We ran r2SCAN meta-GGA on Sr2Pt2Al (#71) and found that its DOS at EF with SOC is 0.37 per eV per atom.

When SrRhH5 (#57) is calculated with r2SCAN meta-GGA, the formation energy from the elements is -0.53 eV/atom.

When Sr7CaCoFe7O24 (#160) is calculated with r2SCAN+U, the unsigned quadrupole coupling constant (QCC) of Co is 111 MHz and the Co NQR frequency ν_NQR (highest line) is 23.9 MHz.

We ran r2SCAN+rVV10 on BaCaPCl (R3m) and found that its E above hull is 44 meV atom⁻¹, its cohesive energy per atom is 4.27 eV/atom and its theoretical density is 3.40 g/cm3.

When Ca3ZnGa (#63) is calculated with r2SCAN meta-GGA, the ε″ (interband, 0.5 eV) is 68, the ε″ (interband, 0.75 eV) is 44, the ε″ (interband, 1 eV) is 29, the ε″ (interband, 1.25 eV) is 21, the ε″ (interband, 1.5 eV) is 15 and the ε″ (interband, 2 eV) is 8.0.

We ran r2SCAN meta-GGA on Pt2AgB2 (#139) and found that its CIELAB lightness is 77, its a* (CIELAB colour) is -4, its color parameter b* is -1 and its CIE 1976 a,b chroma is 4.

We ran r2SCAN meta-GGA on ScV2 (I4/mmm) and found that its magnetization M is 0.00 Bohr magnetons per atom.

We ran r2SCAN meta-GGA on WMo8 (#139) and found that its elastic shear modulus is 131 GPa, its Young's modulus of elasticity is 339 GPa, its Poisson ratio is 0.30, its theoretical density is 11.2 g/cm3, its bulk modulus is 279 GPa and its A^U is 0.21.

We ran r2SCAN+rVV10 on Tl5NpS4 (#12) and found that its first-neighbor distance r(Np–S) is 2.79 angstrom and its first-neighbor distance r(Tl–S) is 2.83 angstrom.

We ran r2SCAN meta-GGA on Mg3Zn5Ga2 (C2/c) and found that its real part ε1 of the complex permittivity for 633 nm light is -36 and its Im(ε) at 633 nm is 28.

When HfPdAl2 (#63) is calculated with r2SCAN meta-GGA, the mean interband ε″ (800–2500 nm) is 25.

When Pd4Cu5Au (P4/mmm) is calculated with r2SCAN meta-GGA, the avg. Bader charge (Pd) is -0.26 e, the avg. Bader charge (Cu) is 0.28 e and the avg. Bader charge (Au) is -0.34 e.

When C19H12INO (#4) is calculated with r2SCAN+rVV10, the formation energy from the elements is 0.04 eV/atom.

When SrCa2Pt7B2 (#166) is calculated with r2SCAN meta-GGA, the volume-normalised absorption cross-section of a small spherical particle in water over 400–700 nm is 20 μm²/μm³ and the volume-normalised absorption cross-section of a small spherical particle in water over 700–1350 nm is 3.7 μm²/μm³.

We ran r2SCAN meta-GGA on Fe2Pt (#12) and found that its average Bader volume of Fe is 11.0 Å^3 and its average Bader volume of Pt is 17.8 Å^3.

We ran r2SCAN meta-GGA on ordered Ta1.5Nb0.5Mn (#123) and found that its formation energy from the elements is -0.04 eV/atom.